DFT results

With GGA-PBEsol, we obtain for the (10-11) surface of TiO2 [P3121] (7.8 Å film) a valence band maximum below the vacuum level of 7.92 eV. When TiO2 (anatase, I41/amd) is measured, the ionisation energy is 7.3 eV (valence band maximum relative to vacuum). With HSE06, we obtain for a 2D form of GeBiSbTe4 [R3m, rhombohedral] (thickness 1 layer) (remark: doubtful) a valence band maximum below the vacuum level of 4.82 eV. Calculations on the (110) surface of SnPbS2 [P4/mmm] (5.8 Å film) with GGA-PBE yield a valence band maximum below the vacuum level of 4.23 eV. With rev-vdW-DF2, we obtain for a 2D form of α-molybdic anhydride [Pnma, orthorhombic] (2-layer slab) a valence band maximum below the vacuum level of 8.67 eV. Experimentally, MoO3 (Pnma) has an ionisation energy of 9.5 eV. Calculations on a 2D form of rhombohedral chromic bromide (2-layer slab) with r²SCAN+rVV10 yield a valence band maximum below the vacuum level of 6.91 eV. With GGA-PBEsol, we obtain for an alpha-bismuth sesquioxide(010) slab [P21/c, monoclinic] (8.1 Å thick film) a valence band maximum below the vacuum level of 5.11 eV. Calculations on a KAgSiO3(001) slab [C2/c, monoclinic] (10.0 Å thick film) with r²SCAN yield a valence band maximum below the vacuum level of 4.06 eV. Calculations on the (001) facet of open-framework elemental silicon (Si24) [Cmcm, orthorhombic] (H-terminated 19.1 Å slab) with AM05 yield a valence band maximum below the vacuum level of 4.27 eV. With HSE06@PBE, we obtain for the (100) surface of matlockite-type BaFI [P4/nmm] (4.6 Å film) a valence band maximum below the vacuum level of 7.06 eV. With HSE06@PBE, we obtain for the (010) surface of Ga2Te3 [Cc] (14.2 Å film) a valence band maximum below the vacuum level of 5.15 eV. Calculations on the (010) surface of AlTaO4 [Pbcn] (5.6 Å film) with GGA-PBEsol yield a valence band maximum below the vacuum level of 7.54 eV. With r²SCAN, we obtain for a Sn3Se2Te(100) slab [Immm, orthorhombic] (8.7 Å thick film) a valence band maximum below the vacuum level of 4.48 eV. Calculations on the (110) facet of germanium(IV) selenide (GeSe2) [I-42d, tetragonal] (6.4 Å thick film) with GGA-PBE yield a valence band maximum below the vacuum level of 5.86 eV. With LDA, we obtain for a 2D form of ordered AlTe0.5Se0.5 [R3m, rhombohedral] (2-layer slab) (remark: doubtful) a valence band maximum below the vacuum level of 5.29 eV. With GGA-PBEsol, we obtain for a 2H-copper scandium oxide(11-20) slab (8.0 Å thick film) a valence band maximum below the vacuum level of 4.24 eV. Calculations on a 2D form of PbSnO2 with GGA-PBEsol yield a valence band maximum below the vacuum level of 4.63 eV.